DFT results

trigonal Sc₂InAlN₄ in P3m1, No. 156 was studied in DFT (PBEsol), where its elastic modulus C13 equals 122.2 GPa, its elastic modulus C33 equals 152.4 GPa, its elastic modulus C44 equals 58.64 GPa, its Hill-averaged Poisson ratio equals 0.349, its aggregate compressional wave velocity VP equals 6.951 km/s and its transverse sound velocity vt of the polycrystalline aggregate equals 3.351 km/s.

Au4MnCu in P2/m was studied in HISS, where its net magnetization equals 0.79 μB/atom.

monoclinic Ge₆S₅Te in C2/m, No. 12 was studied in hybrid DFT (HSE06) (remark: doubtful: it includes the strain energy of another functional's geometry), where its formation enthalpy equals -0.07 eV/atom.

tetragonal W₂MoPt in P4/mmm, No. 123 was studied in PET-MAD-S 1.6 (machine-learned potential), where its GH equals 88.78 GPa, its polycrystalline Young's modulus (Hill) equals 239.3 GPa, its elastic modulus C11 equals 330.5 GPa, its elastic modulus C12 equals 231.0 GPa, its elastic modulus C13 equals 224.5 GPa and its elastic modulus C33 equals 337.3 GPa.